First-principles data

crystal  symmetry  theory  remark  result
AlIn3N3As  P3m1  DFT (r2SCAN)  -  mean density of states in a window of roughly ±0.2 eV centred on E_F 0.144 states/eV per atom
Ni5Pr  P6/mmm  DFT (PBEsol)  doubtful: the cells may differ in a second way, such as a distortion that only some of them made, so their differences needn't come from the stated change  mean density of states in a window of roughly ±0.2 eV centred on E_F 2.669 states/eV per atom
Al3Co3Si  R-3m  DFT (r2SCAN)  -  S-wave velocity of the polycrystalline material 4.352 km s⁻¹; Debye temperature Θ_D from the average sound velocity 621.5 K
C6H5FN2  P-1  rVV10  doubtful  reciprocal of the direction-averaged inverse hole effective mass 4.380 m_e